First-principles data

compound  case  theory  remark  bond length O-Si [Å]  bond length O-Hf (to the adsorbate) [Å]
(101) face of alpha-cristobalite SiO2 carrying 4.9 hydroxyls per square nanometre as single silanols  surface O atom (bonded to Si, and to Hf of the adsorbate; 0.1 Å above the adsorbate-free surface's top heavy atom) beside reacted Hf(NEtMe)4 (turned into C12H34HfN4 (with H2 from the slab, on O)), coverage = 0.61/nm2  r2SCAN+rVV10  other products may be lower  1.61  1.99